Calculated properties

[r²SCAN] low-density amorphous InGaZnO4 (5.53 g/cm³), O atom (neighbours In at 2.03 Å (which has 5 O), In at 2.09 Å (6 O), In at 2.16 Å (4 O); 3.35 Å from the defect) at an O vacancy (charge 0; the missing O was bonded to 3 In and 1 Ga; nearest metals In at 1.7 Å, Ga at 1.8 Å, In at 2.4 Å, In at 2.6 Å and Zn at 3.3 Å) (remark: such values missed their lab check; a learned potential made the glass; the sign means little, as η is near 1): quadrupole coupling C_Q of ¹⁷O = 5.04 MHz, field-gradient asymmetry η = 0.97